{"compound": "orthorhombic Ca2CrO6P", "space_group": "#36", "method": "PBE+U", "lattice constant a [Å]": 8.945, "lattice constant b [Å]": 11.45, "lattice constant c [Å]": 5.348}
{"compound": "trigonal Nb2O9Sr3Ti", "space_group": "#164", "method": "PBEsol", "lattice constant a [Å]": 5.625, "lattice constant c [Å]": 6.896, "density [g/cm³]": 5.630, "mean distance to the nearest neighbour [Å]": 2.145, "shortest distance from O to its first shell of neighbours [Å]": 1.972, "longest distance from O to its first shell of neighbours [Å]": 2.009}